compound & symmetry & case & measured & method & result \\
\hline
Sr2SbI & R-3m & - & - & revTPSS & effective mass of electrons 0.38 m0 \\
alpha-vanadia & Pmmn & +3% biaxial strain in the (100) plane, other dimensions held & unstrained V2O5 (Pmmn): static permittivity = 13.84 & r²SCAN & ε$_s$ 17 \\
CsNO3 & Pmmn & - & CsNO3 (hexagonal, P31): density = 3.69 g/cm³ & HSE06 & lattice parameter a 5.822 Å; lattice parameter b 6.201 Å; length of lattice vector c 5.118 Å; theoretical density 3.504 g cm⁻³; mean nearest-neighbour (NN) spacing 1.639 Å \\
SiC & C2/m & -3.6% uniaxial strain along [100] & - & r²SCAN & total energy per atom referenced to zero strain 19.27 meV/atom; longitudinal stress in uniaxial tension (+) or compression (−) -15.92 GPa \\
ZnSiPAs & Cc & - & - & r²SCAN & computed E$_g$ 1.4 eV \\
BePb2S3 & Immm & - & - & LAK & computed E$_g$ 0.0 eV \\
Al1 Hf1 Na1 O4 & I$\bar{4}$ & - & - & MACE-MPA-0 (machine-learned potential) & bulk modulus B 43 GPa \\
Cu1 Ge2 Mn1 Sc1 & I$\bar{4}$m2 & - & - & PBEsol+SOC & computed E$_g$ 0.0 eV \\